DFT results

amorphous SiO2 surface with an OH density of 4.1 nm⁻², full inhibitor layer of acetylacetone (enol) (bound by Hacac → C5H7O2* + H*, opening a bond of the surface), 1.45 nm² cell, 0.7 molecules per nm² by r2SCAN+rVV10 (remark: one more molecule would fit; one patch of a glass that a learned potential made; the slab has a lower form; this layer may not form) => average O-Si distance in the surface bonds 1.82 Å, average Bader partial charge of the largest surface-bound fragment of a molecule -0.81 e, Δμz of the cell relative to the uninhibited surface, with z along the outward normal and positive meaning positive end outward 0.84 e Å